{"formula": "N4 Nb1 Sc1 Ti2", "sg": "P2/m", "xc": "DFT (r2SCAN)", "electrons per atom (filled shells, N 2p)": 4.2, "band centre from the Fermi level (filled shells, N 2p) [eV]": -5.38}
{"formula": "Ca4 In16 Ni3", "sg": "P4/mmm", "xc": "DFT (r2SCAN)", "resistivity times mean free path along worst axis [×10⁻¹⁶ Ω m²]": 27.1}